Simulation summary

With r2SCAN + transition-state theory, we obtain for H at an interstitial site in a-InGaZnO4 (168-atom sample no. 7) (remark: a learned potential made the glass; the activation energy is too high, to judge by measurements) a log₁₀ Dq (cm² s⁻¹), q = +1, at 100 °C of -15.9, a log₁₀ Dq (cm² s⁻¹), q = +1, at 200 °C of -13.1, a log₁₀ Dq (cm² s⁻¹), q = +1, at 300 °C of -11.2 and a log₁₀ Dq (cm² s⁻¹), q = +1, at 400 °C of -9.9.